First-principles data

Compound, Space group, Method, Remark, Energy of mixing from In2GaAlSb4 and Bi2GaAlSb4 in the I-42m structure [meV/atom]
tetragonal InBiGaAlSb4, I-4, LDA, doubtful: the cell and its end members may not have kept one structure, 25.06